Calculated properties

monoclinic HfO2 in P21/c, Sn on Hf's site next to Ta on Hf's site, net spin 0 μB at charge +1 and 1 μB at charge 0, in a metastable form at charge 0 / HISS (remark: one charge is never the lowest (negative U)) / mass-weighted structural difference ΔQ = (Σ mi ΔR_i²)^½ between charge states +1 and 0: 1.74 amu^½ Å / max. atomic displacement, +1/0: 0.17 angstrom